First-principles data

| Crystal | Space group | Case | Method | Remark | Result |
|---|---|---|---|---|---|
| ruthenium dioxide | P4₂/mnm, #136 | migration of the S interstitial | r²SCAN | not checked against measurements; run without spin, though r2SCAN would give the crystal moments; a lower path may have been missed | migration barrier for 3D diffusion without ZPE correction 1.74 eV; ZPE-corrected migration barrier for 3D diffusion 1.68 eV |
| ZrB2 | P6/mmm | Cl migration by the interstitial mechanism | r²SCAN+rVV10 on rescaled r²SCAN geometries | not checked against measurements | migration barrier for 3D diffusion without ZPE correction 1.14 eV; 3D diffusion barrier with r2SCAN zero-point correction 1.11 eV |
| dimolybdenum carbide | Pbcn, #60 | migration of the Cl interstitial | r²SCAN+rVV10 on rescaled r²SCAN geometries | not checked against measurements; the lowest interstitial has a host atom off its site, which may take a high barrier to reach; in the undisturbed crystal it would dissolve less, bind to vacancies more strongly and perhaps move faster; the small cell strains the saddle, raising its energy; reaching this path from the most stable site may cost more | migration barrier for 3D diffusion without ZPE correction 2.41 eV; 3D diffusion barrier with r2SCAN zero-point correction 2.42 eV |
| zirconium | P6₃/mmc, #194 | migration of the F interstitial | r²SCAN | not checked against measurements | migration barrier for 3D diffusion without ZPE correction 1.33 eV; ZPE-corrected migration barrier for 3D diffusion 1.32 eV |
| Ta₄N₃ | I4/mmm, #139 | migration of the H interstitial | r²SCAN+rVV10 on rescaled r²SCAN geometries | not checked against measurements | migration barrier for 3D diffusion without ZPE correction 3.24 eV; 3D diffusion barrier with r2SCAN zero-point correction 3.36 eV |
| AlTiN₂ | I4₁/amd, #141 | migration of the S interstitial, at the energy minimum S displaces one N atom and sits on its lattice site | RPBE on rescaled r²SCAN geometries | not checked against measurements; the small cell strains the interstitial, raising its energy; the small cell strains the saddle, raising its energy; a lower path may have been missed | migration barrier for 3D diffusion without ZPE correction 3.44 eV; 3D diffusion barrier with r2SCAN zero-point correction 3.43 eV |
| molybdenum disilicide | I4/mmm, #139 | migration of the F interstitial | PBEsol on rescaled r²SCAN geometries | not checked against measurements | migration barrier for 3D diffusion without ZPE correction 0.61 eV; 3D diffusion barrier with r2SCAN zero-point correction 0.59 eV |
| Ti2AlC | P63/mmc | He migration by the interstitial mechanism | r²SCAN+rVV10 on rescaled r²SCAN geometries | not checked against measurements | migration barrier for 3D diffusion without ZPE correction 3.97 eV; 3D diffusion barrier with r2SCAN zero-point correction 4.03 eV |
| Ta | Im-3m | Ar migration by the interstitial mechanism | r²SCAN+rVV10 on rescaled r²SCAN geometries | not checked against measurements | migration barrier for 3D diffusion without ZPE correction 0.67 eV; 3D diffusion barrier with r2SCAN zero-point correction 0.66 eV |
| zirconium disilicide | Cmcm, #63 | migration of the Ar interstitial, at the energy minimum Ar displaces one Si atom and sits on its lattice site | r²SCAN | not checked against measurements; the small cell strains the saddle, raising its energy; reaching this path from the most stable site may cost more | migration barrier for 3D diffusion without ZPE correction 3.75 eV; ZPE-corrected migration barrier for 3D diffusion 3.74 eV |
| gold | Fm3̄m, #225 | migration of the N interstitial | RPBE on rescaled r²SCAN geometries | the same calculation in r2SCAN missed its lab check on diffusivities | migration barrier for 3D diffusion without ZPE correction 0.64 eV; 3D diffusion barrier with r2SCAN zero-point correction 0.60 eV |
| dinickel silicide | Pnma, #62 | migration of the Br interstitial, at the energy minimum Br displaces one Si atom and sits on its lattice site | r²SCAN | not checked against measurements; the whole cell distorts with the interstitial, so it may depend much on the cell's size; the small cell strains the interstitial, raising its energy; the small cell strains the saddle, raising its energy; the whole cell distorts at a saddle, so it may depend much on the cell's size; an unconverged hop may be higher; a lower path may have been missed | migration barrier for 3D diffusion without ZPE correction 0.95 eV; ZPE-corrected migration barrier for 3D diffusion 0.94 eV |
| NbSi2 | P6222 | P migration by the interstitial mechanism, on the way P takes a site of Si and pushes that atom out | PBEsol on rescaled r²SCAN geometries | not checked against measurements | migration barrier for 3D diffusion without ZPE correction 0.74 eV; 3D diffusion barrier with r2SCAN zero-point correction 0.72 eV |
| hafnium nitride | Fm3̄m, #225 | migration of the Br interstitial, at the energy minimum Br displaces one N atom and sits on its lattice site | RPBE on rescaled r²SCAN geometries | not checked against measurements; the small cell strains the interstitial, raising its energy; the small cell strains the saddle, raising its energy | migration barrier for 3D diffusion without ZPE correction 2.34 eV; 3D diffusion barrier with r2SCAN zero-point correction 2.33 eV |
| palladium | Fm3̄m, #225 | migration of the Br interstitial | PBEsol on rescaled r²SCAN geometries | not checked against measurements; run without spin, though r2SCAN would give the crystal moments; the small cell strains the interstitial, raising its energy; the small cell strains the saddle, raising its energy; the barrier differs much at the rougher settings that chose the path | migration barrier for 3D diffusion without ZPE correction 0.56 eV; 3D diffusion barrier with r2SCAN zero-point correction 0.55 eV |
| ditungsten carbide | P3̄1m, #162 | migration of the Cl interstitial | r²SCAN+rVV10 on rescaled r²SCAN geometries | not checked against measurements; the barrier for three-dimensional diffusion is at rougher settings; reaching this path from the most stable site may cost more | migration barrier for 3D diffusion without ZPE correction 2.27 eV; 3D diffusion barrier with r2SCAN zero-point correction 2.26 eV |
| Mo3Si | Pm-3n | P migration by the interstitial mechanism | PBEsol on rescaled r²SCAN geometries | not checked against measurements | migration barrier for 3D diffusion without ZPE correction 0.13 eV; 3D diffusion barrier with r2SCAN zero-point correction 0.11 eV |
| nickel monosilicide | Pnma, #62 | migration of the Br interstitial, at the energy minimum Br displaces one Si atom and sits on its lattice site | r²SCAN+rVV10 on rescaled r²SCAN geometries | not checked against measurements; the small cell strains the interstitial, raising its energy; the small cell strains the saddle, raising its energy; reaching this path from the most stable site may cost more | migration barrier for 3D diffusion without ZPE correction 2.29 eV; 3D diffusion barrier with r2SCAN zero-point correction 2.29 eV |
| molybdenum monocarbide | P6̄m2, #187 | migration of the F interstitial, via a kick-out step in which F replaces a lattice C atom | PBEsol on rescaled r²SCAN geometries | not checked against measurements | migration barrier for 3D diffusion without ZPE correction 2.62 eV; 3D diffusion barrier with r2SCAN zero-point correction 2.62 eV |